otherwise H-saturated Si(110), reaction SiH2Cl* → SiH* + HCl(g) (elimination from an adsorbed fragment; the group's Cl leaves with one of its own H atoms) at two bonded surface atoms (Si-SiH2Cl and Si-H), 1.25 nm² cell
functional: transition-state theory on rev-vdW-DF2//r²SCAN+rVV10
remark: not checked against measurements; the products lie above the transition state
lg(k/s⁻¹) at 400 °C: -4.6
lg(k/s⁻¹) at 600 °C: -0.4
lg(k/s⁻¹) at 800 °C: 2.2
lg(k/s⁻¹) at 1000 °C: 4.0